Simulation summary

ThNI, two-dimensional structure; PBEsol+D3(BJ)+SOC; ionization potential (IP) 5.61 eV